compound  space group  system  theory  strain energy [meV/atom]  uniaxial tensile stress (negative in compression) [GPa]
hafnium tantalum carbide Hf2Ta5C7  #139  +3% [110] uniaxial strain, lateral dimensions fixed  SevenNet-0 (machine-learned potential)  17.95  15.88